Calculated properties

Within r2SCAN, wolframite-type InNbO<sub>4</sub> is found to have a lattice thermal conductivity along a at 300 K by the Boltzmann equation in r2SCAN of 10.18 W/(m K), a lattice thermal conductivity along b at 300 K by the Boltzmann equation in r2SCAN of 6.83 W/(m K), a lattice thermal conductivity along c at 300 K by the Boltzmann equation in r2SCAN of 12.28 W/(m K), a free path beyond which half of the heat is carried at 300 K by the Boltzmann equation in r2SCAN of 37.4 nm, a mean lattice thermal conductivity with one isotope of each element at 300 K by the Boltzmann equation in r2SCAN of 9.78 W/(m K) and a share of the heat-carrying phonons' scattering that is by four-phonon collisions at 300 K by the Boltzmann equation in r2SCAN of 4.2 %.
Hg<sub>2</sub>ZnSe<sub>2</sub>S (Cmc2<sub>1</sub>) was studied in r2SCAN+rVV10, where its lattice thermal conductivity along a at 300 K by the Boltzmann equation in r2SCAN equals 0.40 W/(m K), its lattice thermal conductivity along b at 300 K by the Boltzmann equation in r2SCAN equals 0.42 W/(m K), its lattice thermal conductivity along c at 300 K by the Boltzmann equation in r2SCAN equals 0.59 W/(m K), its free path beyond which half of the heat is carried at 300 K by the Boltzmann equation in r2SCAN equals 5.8 nm, its mean lattice thermal conductivity with one isotope of each element at 300 K by the Boltzmann equation in r2SCAN equals 0.47 W/(m K) and its share of the heat-carrying phonons' scattering that is by four-phonon collisions at 300 K by the Boltzmann equation in r2SCAN equals 40.7 %.
MgHgZn<sub>2</sub>Se<sub>4</sub> (I-42m) was studied in r2SCAN+rVV10, where its lattice thermal conductivity along a at 300 K by the Boltzmann equation in r2SCAN equals 2.63 W/(m K), its lattice thermal conductivity along b at 300 K by the Boltzmann equation in r2SCAN equals 2.63 W/(m K), its lattice thermal conductivity along c at 300 K by the Boltzmann equation in r2SCAN equals 2.04 W/(m K), its free path beyond which half of the heat is carried at 300 K by the Boltzmann equation in r2SCAN equals 19.6 nm, its mean lattice thermal conductivity with one isotope of each element at 300 K by the Boltzmann equation in r2SCAN equals 2.48 W/(m K) and its share of the heat-carrying phonons' scattering that is by four-phonon collisions at 300 K by the Boltzmann equation in r2SCAN equals 25.3 %.
Within r2SCAN, Cs<sub>2</sub>Sb<sub>4</sub>O<sub>11</sub> (C2/m) is found to have a lattice thermal conductivity along a at 300 K by the Boltzmann equation in r2SCAN of 2.25 W/(m K), a lattice thermal conductivity along b at 300 K by the Boltzmann equation in r2SCAN of 2.41 W/(m K), a lattice thermal conductivity along c at 300 K by the Boltzmann equation in r2SCAN of 2.88 W/(m K), a free path beyond which half of the heat is carried at 300 K by the Boltzmann equation in r2SCAN of 11.9 nm, a mean lattice thermal conductivity with one isotope of each element at 300 K by the Boltzmann equation in r2SCAN of 2.53 W/(m K) and a share of the heat-carrying phonons' scattering that is by four-phonon collisions at 300 K by the Boltzmann equation in r2SCAN of 8.4 %.
Within r2SCAN, Cu<sub>2</sub>MgSiSe<sub>4</sub> (I-42m) is found to have a lattice thermal conductivity along a at 300 K by the Boltzmann equation in r2SCAN of 4.96 W/(m K), a lattice thermal conductivity along b at 300 K by the Boltzmann equation in r2SCAN of 4.96 W/(m K), a lattice thermal conductivity along c at 300 K by the Boltzmann equation in r2SCAN of 4.07 W/(m K), a free path beyond which half of the heat is carried at 300 K by the Boltzmann equation in r2SCAN of 128.7 nm, a mean lattice thermal conductivity with one isotope of each element at 300 K by the Boltzmann equation in r2SCAN of 4.74 W/(m K) and a share of the heat-carrying phonons' scattering that is by four-phonon collisions at 300 K by the Boltzmann equation in r2SCAN of 16.2 %.
ordered Mg<sub>0.5</sub>Hg<sub>0.5</sub>Se (Pmn2<sub>1</sub>) was studied in r2SCAN, where its lattice thermal conductivity along a at 300 K by the Boltzmann equation in r2SCAN equals 1.17 W/(m K), its lattice thermal conductivity along b at 300 K by the Boltzmann equation in r2SCAN equals 0.50 W/(m K), its lattice thermal conductivity along c at 300 K by the Boltzmann equation in r2SCAN equals 0.81 W/(m K), its free path beyond which half of the heat is carried at 300 K by the Boltzmann equation in r2SCAN equals 8.5 nm, its mean lattice thermal conductivity with one isotope of each element at 300 K by the Boltzmann equation in r2SCAN equals 0.84 W/(m K) and its share of the heat-carrying phonons' scattering that is by four-phonon collisions at 300 K by the Boltzmann equation in r2SCAN equals 36.2 %.
Within r2SCAN, LuAuO<sub>2</sub> (R-3m) is found to have a lattice thermal conductivity along a at 300 K by the Boltzmann equation in r2SCAN of 8.86 W/(m K), a lattice thermal conductivity along b at 300 K by the Boltzmann equation in r2SCAN of 8.86 W/(m K), a lattice thermal conductivity along c at 300 K by the Boltzmann equation in r2SCAN of 7.08 W/(m K), a free path beyond which half of the heat is carried at 300 K by the Boltzmann equation in r2SCAN of 33.9 nm, a mean lattice thermal conductivity with one isotope of each element at 300 K by the Boltzmann equation in r2SCAN of 8.27 W/(m K) and a share of the heat-carrying phonons' scattering that is by four-phonon collisions at 300 K by the Boltzmann equation in r2SCAN of 20.6 %.
perovskite SmScO<sub>3</sub> was studied in r2SCAN, where its lattice thermal conductivity along a at 300 K by the Boltzmann equation in r2SCAN equals 4.52 W/(m K), its lattice thermal conductivity along b at 300 K by the Boltzmann equation in r2SCAN equals 4.21 W/(m K), its lattice thermal conductivity along c at 300 K by the Boltzmann equation in r2SCAN equals 5.00 W/(m K), its free path beyond which half of the heat is carried at 300 K by the Boltzmann equation in r2SCAN equals 65.2 nm, its mean lattice thermal conductivity with one isotope of each element at 300 K by the Boltzmann equation in r2SCAN equals 4.64 W/(m K) and its share of the heat-carrying phonons' scattering that is by four-phonon collisions at 300 K by the Boltzmann equation in r2SCAN equals 11.2 %.
Fe3Al2Si3 (P-1) was studied in r2SCAN, where its lattice thermal conductivity along a at 300 K by the Boltzmann equation in r2SCAN equals 10.77 W/(m K), its lattice thermal conductivity along b at 300 K by the Boltzmann equation in r2SCAN equals 11.88 W/(m K), its lattice thermal conductivity along c at 300 K by the Boltzmann equation in r2SCAN equals 11.01 W/(m K), its free path beyond which half of the heat is carried at 300 K by the Boltzmann equation in r2SCAN equals 50.1 nm, its mean lattice thermal conductivity with one isotope of each element at 300 K by the Boltzmann equation in r2SCAN equals 11.45 W/(m K) and its share of the heat-carrying phonons' scattering that is by four-phonon collisions at 300 K by the Boltzmann equation in r2SCAN equals 3.4 %.
Within r2SCAN, InGeO<sub>3</sub> (P-31m) is found to have a lattice thermal conductivity along a at 300 K by the Boltzmann equation in r2SCAN of 22.57 W/(m K), a lattice thermal conductivity along b at 300 K by the Boltzmann equation in r2SCAN of 22.57 W/(m K), a lattice thermal conductivity along c at 300 K by the Boltzmann equation in r2SCAN of 16.73 W/(m K), a free path beyond which half of the heat is carried at 300 K by the Boltzmann equation in r2SCAN of 218.3 nm, a mean lattice thermal conductivity with one isotope of each element at 300 K by the Boltzmann equation in r2SCAN of 20.82 W/(m K) and a share of the heat-carrying phonons' scattering that is by four-phonon collisions at 300 K by the Boltzmann equation in r2SCAN of 5.3 %.
Within r2SCAN+rVV10, chalcopyrite ZnSiP2 (I-42d) is found to have a lattice thermal conductivity along a at 300 K by the Boltzmann equation in r2SCAN of 28.81 W/(m K), a lattice thermal conductivity along b at 300 K by the Boltzmann equation in r2SCAN of 28.81 W/(m K), a lattice thermal conductivity along c at 300 K by the Boltzmann equation in r2SCAN of 28.69 W/(m K), a free path beyond which half of the heat is carried at 300 K by the Boltzmann equation in r2SCAN of 526.7 nm, a mean lattice thermal conductivity with one isotope of each element at 300 K by the Boltzmann equation in r2SCAN of 29.82 W/(m K) and a share of the heat-carrying phonons' scattering that is by four-phonon collisions at 300 K by the Boltzmann equation in r2SCAN of 5.9 %.
Within r2SCAN+rVV10, Zn<sub>2</sub>Sn<sub>2</sub>Sb<sub>3</sub>P (C2) is found to have a lattice thermal conductivity along a at 300 K by the Boltzmann equation in r2SCAN of 10.23 W/(m K), a lattice thermal conductivity along b at 300 K by the Boltzmann equation in r2SCAN of 10.94 W/(m K), a lattice thermal conductivity along c at 300 K by the Boltzmann equation in r2SCAN of 10.42 W/(m K), a free path beyond which half of the heat is carried at 300 K by the Boltzmann equation in r2SCAN of 183.2 nm, a mean lattice thermal conductivity with one isotope of each element at 300 K by the Boltzmann equation in r2SCAN of 10.85 W/(m K) and a share of the heat-carrying phonons' scattering that is by four-phonon collisions at 300 K by the Boltzmann equation in r2SCAN of 12.0 %.
As measured, La2Zr2O7 (Fd-3m) has a thermal conductivity of 1.5 W/(m K) and a thermal conductivity of 1.6 W/(m K) (pyrochlore, approximate). La2Zr2O7 (Fd-3m) was studied in r2SCAN, where its lattice thermal conductivity along a at 300 K by the Boltzmann equation in r2SCAN equals 2.44 W/(m K), its lattice thermal conductivity along b at 300 K by the Boltzmann equation in r2SCAN equals 2.44 W/(m K), its lattice thermal conductivity along c at 300 K by the Boltzmann equation in r2SCAN equals 2.44 W/(m K), its free path beyond which half of the heat is carried at 300 K by the Boltzmann equation in r2SCAN equals 26.1 nm, its mean lattice thermal conductivity with one isotope of each element at 300 K by the Boltzmann equation in r2SCAN equals 2.44 W/(m K) and its share of the heat-carrying phonons' scattering that is by four-phonon collisions at 300 K by the Boltzmann equation in r2SCAN equals 15.3 %.
ZnAl<sub>4</sub>As<sub>4</sub>Se (R3m) was studied in r2SCAN+rVV10, where its lattice thermal conductivity along a at 300 K by the Boltzmann equation in r2SCAN equals 29.07 W/(m K), its lattice thermal conductivity along b at 300 K by the Boltzmann equation in r2SCAN equals 29.07 W/(m K), its lattice thermal conductivity along c at 300 K by the Boltzmann equation in r2SCAN equals 14.81 W/(m K), its free path beyond which half of the heat is carried at 300 K by the Boltzmann equation in r2SCAN equals 114.7 nm, its mean lattice thermal conductivity with one isotope of each element at 300 K by the Boltzmann equation in r2SCAN equals 24.78 W/(m K) and its share of the heat-carrying phonons' scattering that is by four-phonon collisions at 300 K by the Boltzmann equation in r2SCAN equals 13.5 %.
SmCrB<sub>4</sub> (Pbam) was studied in r2SCAN (remark: without scattering by electrons or spins; metallic, and in good metals electrons carry most of the heat; the lattice part leaves out scattering by electrons, so may be too high), where its lattice thermal conductivity along a at 300 K by the Boltzmann equation in r2SCAN equals 37.08 W/(m K), its lattice thermal conductivity along b at 300 K by the Boltzmann equation in r2SCAN equals 33.68 W/(m K), its lattice thermal conductivity along c at 300 K by the Boltzmann equation in r2SCAN equals 45.22 W/(m K), its mean lattice thermal conductivity with one isotope of each element at 300 K by the Boltzmann equation in r2SCAN equals 43.11 W/(m K) and its lattice thermal conductivity in its best direction at 300 K by the Boltzmann equation in r2SCAN equals 45.22 W/(m K).
Within r2SCAN+rVV10, MgIn<sub>2</sub>S<sub>4</sub> (Fd-3m) is found to have a lattice thermal conductivity along a at 300 K by the Boltzmann equation in r2SCAN of 7.03 W/(m K), a lattice thermal conductivity along b at 300 K by the Boltzmann equation in r2SCAN of 7.03 W/(m K), a lattice thermal conductivity along c at 300 K by the Boltzmann equation in r2SCAN of 7.03 W/(m K), a free path beyond which half of the heat is carried at 300 K by the Boltzmann equation in r2SCAN of 137.9 nm, a mean lattice thermal conductivity with one isotope of each element at 300 K by the Boltzmann equation in r2SCAN of 7.05 W/(m K) and a share of the heat-carrying phonons' scattering that is by four-phonon collisions at 300 K by the Boltzmann equation in r2SCAN of 8.2 %.
Within r2SCAN+rVV10, CsHoCdTe<sub>3</sub> (Cmcm) is found to have a lattice thermal conductivity along a at 300 K by the Boltzmann equation in r2SCAN of 1.61 W/(m K), a lattice thermal conductivity along b at 300 K by the Boltzmann equation in r2SCAN of 0.46 W/(m K), a lattice thermal conductivity along c at 300 K by the Boltzmann equation in r2SCAN of 1.16 W/(m K), a free path beyond which half of the heat is carried at 300 K by the Boltzmann equation in r2SCAN of 15.8 nm, a mean lattice thermal conductivity with one isotope of each element at 300 K by the Boltzmann equation in r2SCAN of 1.08 W/(m K) and a share of the heat-carrying phonons' scattering that is by four-phonon collisions at 300 K by the Boltzmann equation in r2SCAN of 12.8 %.
Na<sub>2</sub>GeS<sub>3</sub> (P2<sub>1</sub>/c) was studied in r2SCAN+rVV10, where its lattice thermal conductivity along a at 300 K by the Boltzmann equation in r2SCAN equals 1.16 W/(m K), its lattice thermal conductivity along b at 300 K by the Boltzmann equation in r2SCAN equals 0.84 W/(m K), its lattice thermal conductivity along c at 300 K by the Boltzmann equation in r2SCAN equals 1.45 W/(m K), its free path beyond which half of the heat is carried at 300 K by the Boltzmann equation in r2SCAN equals 13.9 nm, its mean lattice thermal conductivity with one isotope of each element at 300 K by the Boltzmann equation in r2SCAN equals 1.16 W/(m K) and its share of the heat-carrying phonons' scattering that is by four-phonon collisions at 300 K by the Boltzmann equation in r2SCAN equals 12.4 %.
Zn<sub>2</sub>Sn<sub>2</sub>SbP<sub>3</sub> (C2) was studied in r2SCAN+rVV10, where its lattice thermal conductivity along a at 300 K by the Boltzmann equation in r2SCAN equals 17.92 W/(m K), its lattice thermal conductivity along b at 300 K by the Boltzmann equation in r2SCAN equals 17.60 W/(m K), its lattice thermal conductivity along c at 300 K by the Boltzmann equation in r2SCAN equals 20.07 W/(m K), its free path beyond which half of the heat is carried at 300 K by the Boltzmann equation in r2SCAN equals 231.9 nm, its mean lattice thermal conductivity with one isotope of each element at 300 K by the Boltzmann equation in r2SCAN equals 19.84 W/(m K) and its share of the heat-carrying phonons' scattering that is by four-phonon collisions at 300 K by the Boltzmann equation in r2SCAN equals 14.0 %.
Within r2SCAN, Ag2ZnSnS4 (I-42m) is found to have a lattice thermal conductivity along a at 300 K by the Boltzmann equation in r2SCAN of 1.60 W/(m K), a lattice thermal conductivity along b at 300 K by the Boltzmann equation in r2SCAN of 1.60 W/(m K), a lattice thermal conductivity along c at 300 K by the Boltzmann equation in r2SCAN of 0.87 W/(m K), a free path beyond which half of the heat is carried at 300 K by the Boltzmann equation in r2SCAN of 7.4 nm, a mean lattice thermal conductivity with one isotope of each element at 300 K by the Boltzmann equation in r2SCAN of 1.37 W/(m K) and a share of the heat-carrying phonons' scattering that is by four-phonon collisions at 300 K by the Boltzmann equation in r2SCAN of 31.0 %.
Within r2SCAN, Ba<sub>2</sub>Si (Pnma) is found to have a lattice thermal conductivity along a at 300 K by the Boltzmann equation in r2SCAN of 1.02 W/(m K), a lattice thermal conductivity along b at 300 K by the Boltzmann equation in r2SCAN of 1.09 W/(m K), a lattice thermal conductivity along c at 300 K by the Boltzmann equation in r2SCAN of 1.05 W/(m K), a free path beyond which half of the heat is carried at 300 K by the Boltzmann equation in r2SCAN of 12.3 nm, a mean lattice thermal conductivity with one isotope of each element at 300 K by the Boltzmann equation in r2SCAN of 1.06 W/(m K) and a share of the heat-carrying phonons' scattering that is by four-phonon collisions at 300 K by the Boltzmann equation in r2SCAN of 10.4 %.
Mg<sub>2</sub>ZnAs<sub>2</sub> (P3m1) was studied in r2SCAN, where its lattice thermal conductivity along a at 300 K by the Boltzmann equation in r2SCAN equals 2.07 W/(m K), its lattice thermal conductivity along b at 300 K by the Boltzmann equation in r2SCAN equals 2.07 W/(m K), its lattice thermal conductivity along c at 300 K by the Boltzmann equation in r2SCAN equals 1.20 W/(m K), its free path beyond which half of the heat is carried at 300 K by the Boltzmann equation in r2SCAN equals 8.8 nm, its mean lattice thermal conductivity with one isotope of each element at 300 K by the Boltzmann equation in r2SCAN equals 1.80 W/(m K) and its share of the heat-carrying phonons' scattering that is by four-phonon collisions at 300 K by the Boltzmann equation in r2SCAN equals 12.1 %.
Within r2SCAN, Ca<sub>2</sub>YNbO<sub>6</sub> (P2<sub>1</sub>/c) is found to have a lattice thermal conductivity along a at 300 K by the Boltzmann equation in r2SCAN of 2.58 W/(m K), a lattice thermal conductivity along b at 300 K by the Boltzmann equation in r2SCAN of 2.72 W/(m K), a lattice thermal conductivity along c at 300 K by the Boltzmann equation in r2SCAN of 2.69 W/(m K), a free path beyond which half of the heat is carried at 300 K by the Boltzmann equation in r2SCAN of 14.2 nm, a mean lattice thermal conductivity with one isotope of each element at 300 K by the Boltzmann equation in r2SCAN of 2.74 W/(m K) and a share of the heat-carrying phonons' scattering that is by four-phonon collisions at 300 K by the Boltzmann equation in r2SCAN of 20.1 %.
Within r2SCAN, wurtzite-derived Zn<sub>3</sub>MoN<sub>4</sub> is found to have a lattice thermal conductivity along a at 300 K by the Boltzmann equation in r2SCAN of 30.31 W/(m K), a lattice thermal conductivity along b at 300 K by the Boltzmann equation in r2SCAN of 28.82 W/(m K), a lattice thermal conductivity along c at 300 K by the Boltzmann equation in r2SCAN of 35.15 W/(m K), a free path beyond which half of the heat is carried at 300 K by the Boltzmann equation in r2SCAN of 219.4 nm, a mean lattice thermal conductivity with one isotope of each element at 300 K by the Boltzmann equation in r2SCAN of 33.79 W/(m K) and a share of the heat-carrying phonons' scattering that is by four-phonon collisions at 300 K by the Boltzmann equation in r2SCAN of 7.0 %.